Compound  Space group  System  Method  Remark  Result  experimental value
CdHgSSe₃Zn₂  Cm  -1.5% biaxial strain in the (001) plane  Stillinger-Weber (force field)  -  wavenumber of the lowest-lying optical phonon at the Brillouin zone centre (negative if imaginary) 59.58 1/cm  -
In2Al3As3Bi2  Imm2  -  PBEsol  -  elastic Debye temperature θ_D 225.4 K  -
C₃HfNbTa  P3m1  -  r2SCAN  -  E_form -0.9 eV atom⁻¹  -
HfPd₃  Pm3̄m  -  PBEsol  -  ν_VRH 0.299; aggregate compressional wave velocity V_P 4.996 km/s; transverse elastic wave velocity in the polycrystal 2.677 km/s; elastic Debye temperature θ_D 357.7 K  -
GaGe₂InSr₂Zn₄  Amm2  on the lattice of Sr2Zn4AlGaGe2  vdW-DF-C09  -  electronic density of states near the Fermi level (within about 0.2 eV) 0.222 states/eV per atom  -
ordered GeS₀.₅Te₀.₅  Cm  +1% biaxial strain in the (001) plane, other dimensions held  WC  -  theoretical E_g 0.4 eV  -
NiPdSn  P4/nmm  -  r2SCAN  without LO-TO splitting  highest phonon wavenumber at q = 0 (without LO–TO splitting) 238 1/cm  -
Cu₂NiPt  P4/mmm  -  HISS  -  theoretical E_g 0.0 eV  -
ordered LaP₀.₇₅Sb₀.₂₅  Cmmm  on the lattice of Y4P3Sb  rVV10+U  -  theoretical E_g 0.0 eV  -
Al3P2As  I-4m2  -  GFN1-xTB (tight binding)  -  wavenumber of the lowest-lying optical phonon at the Brillouin zone centre (negative if imaginary) 81.66 1/cm  -
O₂Si  Ibam  -3.6% biaxial strain in the (010) plane, other dimensions held  HSE06+BSE  -  binding energy E_b of the lowest-energy direct exciton 1.036 eV; n(589 nm) with excitonic effects 1.620  unstrained O2Si (cristobalite): refractive index 1.487 (at 589 nm); unstrained O2Si (α-quartz, P3121): exciton binding energy 0.6 eV (single crystal, approximate, absorption edge minus first exciton peak)
LiNaRb₂S₂  P4̄m2  -  r2SCAN  -  volume per atom 26 Å³ per atom  -
ordered InAs₀.₈Sb₀.₂  R3m  at 0.5 GPa  GFN1-xTB (tight binding)  without LO-TO splitting  highest phonon wavenumber at q = 0 (without LO–TO splitting) 236 1/cm  -
CaHfLi₂Se₅Sr  Cm  -  r2SCAN+D3(BJ)  -  E_form -1.8 eV atom⁻¹  -
AcNaSr₂Te₄  P2/m  -  HSE06  -  volume per atom 37 Å³ per atom  -
Cd₂OS  P3m1  at 1 GPa  BLYP  -  theoretical E_g 0.0 eV  -
AlGaIr₄Si₂Sr₄  I4mm  -  PBEsol  -  aggregate compressional wave velocity V_P 3.656 km/s; transverse elastic wave velocity in the polycrystal 2.253 km/s; elastic Debye temperature θ_D 261.5 K  -
zincblende BeS  -  -1.5% biaxial strain in the (111) plane  r2SCAN  -  lattice parameter a 4.834 angstrom; mass density 2.417 g/cm³; mean nearest-neighbor separation 2.087 angstrom; shortest bond length from S to its first coordination sphere 2.087 angstrom; maximum distance from S to its first-shell neighbors 2.110 angstrom; ε_zz (z normal to the (111) plane) 0.570 %  unstrained BeS (ZnS type, F-43m): density 2.36 g/cm³; unstrained BeS (zincblende, F-43m): a = 4.85 Å (298 K)
LaO₃Y  P3m1  -0.75% biaxial strain in the (0001) plane  r2SCAN  -  volume per atom 15 Å³ per atom  -
Ir₄MgY  F4̄3m  -  r2SCAN  -  wavenumber of the lowest-lying optical phonon at the Brillouin zone centre (negative if imaginary) 44.34 1/cm  -
RbLaHgBr6  P312  at 1 GPa  HSE06  -  lattice parameter a 7.430 angstrom; c lattice constant 7.128 angstrom; mass density 4.407 g/cm³; mean nearest-neighbor separation 2.892 angstrom; mean Rb-site bond distance (CN = 6) 3.374 angstrom  -
AuHfZr₄  P4/mmm  -  SOGGA  -  volume per atom 21 Å³ per atom  -
ordered Hf₁.₅Ti₀.₅Pd  P4mm  -  PBEsol  -  bulk modulus B_0 149 GPa  -
In₂SSn  I4̄2d  -  r2SCAN+D3(BJ)  doubtful: so small a gap may close between the k-points  theoretical E_g 0.0 eV  -
Ge₄SiSn  Imm2  at 3 GPa  PBEsol  -  wavenumber of the lowest-lying optical phonon at the Brillouin zone centre (negative if imaginary) 52.11 1/cm  -
ZrSnBr8  P2  -  MACE-MPA-0+D3(BJ) (machine-learned potential)  -  bulk modulus B_0 9 GPa  -
Cu₂S₂Sr  I4/mmm  -  r2SCAN  -  harmonic mean of the directional hole effective masses 1.507 mₑ  -
AuFePd₂  P4/mmm  -  HSE06  doubtful: it relaxed to a cell whose proportions differ from the given one's by over 8%  transverse elastic wave velocity in the polycrystal 1.835 km/s; elastic Debye temperature θ_D 248.6 K  -
Bi₂Ge₂O₇  C2/m  -  r2SCAN+D3(BJ)-ATM  -  theoretical E_g 2.5 eV  -
CuGaInNaTe₄  I4̄  -  vdW-DF-cx  -  volume per atom 33 Å³ per atom  -
PSbSiZn  Cc  -  PBEsol+D3(BJ)  -  conduction-band effective mass 0.37 mₑ  -
Co5Al3  Im-3m  -  LDA (VWN)  -  electronic density of states near the Fermi level (within about 0.2 eV) 1.293 states/eV per atom; degree of spin polarisation around E_F -44.30 %; largest local spin magnetic moment μ_spin 1.495 Bohr magnetons  -